First-principles data

PdAl4Si in I41/amd was studied in r²SCAN, where its cell parameter a equals 5.949 angstrom, its c equals 11.78 angstrom, its density ρ equals 3.863 g cm⁻³, its avg. NN distance rNN equals 2.544 angstrom and its shortest interatomic distance equals 2.532 angstrom. An O dopant on a S site in ordered Cs1.5Rb0.5S in P-4m2 (1 in 16) was studied in r²SCAN, where its substitutional energy equals 0.89 eV. intermetallic RuCoAl in Cmcm was studied in GGA-PBEsol, where its magnetic moment equals 0.64 μ_B/atom. Within r²SCAN+D3(BJ), As substituting for S (next to 2 Sn and 1 Ta) in TaSn3S4Se4 in P2/m (1 in 8) is found to have a substitutional energy of 1.63 eV. As substituting for Se in a sheet of BiSeBr (1 in 12) was studied in HISS (remark: doubtful), where its ionisation energy equals 6.73 eV. A Cd dopant on an Ag site in chromium silver selenide (CrAg3Se4) in P-43m (8.33% Cd) was studied in HISS, where its cell spin magnetic moment equals 5.014 Bohr magnetons and its highest spin magnetic moment among all atomic sites equals 2.861 Bohr magnetons. tetragonal KBH4(100) (4.6 Å film) was studied in GGA-PBEsol, where its electron affinity equals 1.14 eV. A nanosheet of tin iodide (SnI2) in C2/m (1 layer) was studied in HSE06, where its calculated band gap Eg equals 2.70 eV. Measurements on bulk SnI2 (C2/m) find a band gap of 2.4 eV. Within GGA-PBEsol, the (110) surface of Nb5IrRh4 in P4/mmm (4.0 Å film) is found to have a surface energy of 2.74 J/m². lanthanum rhodium platinum silicide (La2RhPt3Si4) in C222 was studied in optPBE-vdW, where its mean density of states in a window of roughly ±0.4 eV centred on EF equals 0.523 states/eV per atom. Within WC, strontium calcium ruthenium hydride (SrCaRuH6) in F-43m is found to have a polycrystalline transverse sound velocity of 3.062 km/s and a Debye temperature from elastic constants of 453.3 K. Within HSE06, a neutral vacant P site (site 5 of 5) in GaAl5P5As in P3m1 (48-atom cell) (remark: doubtful) is found to have a calculated largest Eg near the Fermi energy of 0.520 eV, a cell spin magnetic moment of 0.500 Bohr magnetons and a highest spin magnetic moment among all atomic sites of 0.037 Bohr magnetons. Within MACE-MPA-0 (machine-learned potential), Ba2SrPb2Nb4O15 in P3m1 (remark: doubtful: the cell and its end members may not have kept one structure) is found to have a Ba3Pb2Nb4O15–Sr3Pb2Nb4O15 mixing energy (P3m1 endmembers as reference) of -0.387 meV/atom. Within LDA, intermetallic Fe2Ni5 in C2/m is found to have a magnetic moment of 1.20 μ_B/atom. Ti4SnC2Se(11-20) in P-6m2 (4.8 Å film) was studied in HSE06, where its mean density of states in a window of roughly ±0.2 eV centred on EF equals 0.187 states/eV per atom. A neutral Ti-on-Pt antisite defect (13-fold site) in intermetallic TiPt2CuAl2 in P2/m (36-atom cell, from the pure elements) was studied in r²SCAN, where its defect formation energy equals 0.72 eV. Within r²SCAN, a neutral Rh interstitial in Cs3RhF6 in R-3 (30-atom cell) is found to have a largest displacement magnitude among host-lattice atoms of 0.595 angstrom. intermetallic IrRh4(110) in I4/m (12.7 Å film) was studied in PET-OMAD-S (machine-learned potential), where its surface energy equals 2.75 J/m². Within HSE06, a (110)-oriented film of scandium zirconium nitride (ScZr4N5) (about 10 Å thick ({210} on the underlying cubic axes), with P for the outermost N) is found to have a calculated band gap Eg of 0.00 eV. The (11-20) face of iridium boride (IrB) in P-6m2 (4.5 Å film) was studied in GGA-PBEsol, where its work function Φ equals 5.51 eV. intermetallic Co2AgCu2Al5 in Cm was studied in GGA-PBEsol, where its minimum optical phonon frequency ω_min at the Γ point (imaginary modes negative) equals 94.21 cm^-1. Within GGA-PBEsol, manganese rhodium cobalt germanide (MnRhCoGe) in F-43m is found to have a mean density of states in a window of roughly ±0.4 eV centred on EF of 0.390 states/eV per atom, a degree of spin polarisation around EF of 45.01 %, a G_Hill of 79.73 GPa, a Hill Young's modulus EH of 213.3 GPa, a c11 of 284.6 GPa and a c12 of 186.4 GPa. A (110)-oriented film of intermetallic Ba2ZnIn (about 14 Å thick, with Y for the outermost Ba) was studied in HSE06, where its calculated band gap Eg equals 0.00 eV. Bi substituting for Ta in Zr3TaS8 in R-3m (1 in 4) was studied in HSE06+D3(BJ), where its substitutional energy equals 2.18 eV. Within r²SCAN, ordered ZrI2.5Br0.5 in Amm2 (remark: doubtful: the gap is so narrow that the bands may be crossed or inverted) is found to have a calculated band gap Eg of 0.14 eV. Within v2-sregTM, Ba2CaCdTi2Se8 in Pm (remark: doubtful) is found to have an orientationally averaged effective hole mass (harmonic average) of 1.141 mₑ. A sheet of Bi2S2Se in R-3m (2 layers) was studied in HSE06+D3, where its avg. NN distance rNN equals 2.787 angstrom, its z_max − z_min of the atomic positions equals 16.37 angstrom and its average spacing between neighboring layers equals 9.645 angstrom. A (010) film of Hf2TiIrO8 (about 10 Å thick ({110} on the underlying tetragonal axes), with S for the outermost O) was studied in TM, where its work function Φ equals 5.68 eV. Within GGA-PBEsol, a Hf dopant on an In site (site 2 of 2) in indium gallium phosphide (In2Ga5P7) in Cm (1 in 4) (remark: doubtful: it relaxed to a cell whose proportions differ from the given one's by over 8%) is found to have a cell spin magnetic moment of 0.252 Bohr magnetons and a highest spin magnetic moment among all atomic sites of 0.074 Bohr magnetons. Within HSE06, a S dopant on a N site (site 3 of 5) in ordered In0.6Ga0.4N in R3m (20% S) (remark: doubtful) is found to have a cell spin magnetic moment of 0.000 Bohr magnetons and a highest spin magnetic moment among all atomic sites of 0.000 Bohr magnetons. Within r²SCAN+rVV10, a P dopant on a S site in HfSn3S2Se6 in P2/m (1 in 4) is found to have a substitutional energy of 2.20 eV. Within SevenNet-0 (machine-learned potential), intermetallic V5MnFe4(110) in P4/mmm (6.0 Å film) is found to have a surface energy of 2.07 J/m².